Simulation summary

| Crystal | Symmetry | Functional | Minimum optical phonon frequency ω_min at the Γ point (imaginary modes negative) [cm^-1] |
|---|---|---|---|
| Mg2Sc6C | Fm-3m, No. 225 | MACE-MPA-0 (machine-learned potential) | 57.98 |